crystal & functional & VBO (NaF − PbSe) [eV] & CBO (NaF − PbSe) [eV] \\
\hline
film of NaF (100) on PbSe (100) & r2SCAN+rVV10 with HSE06 band edges & -4.74 & 3.78 \\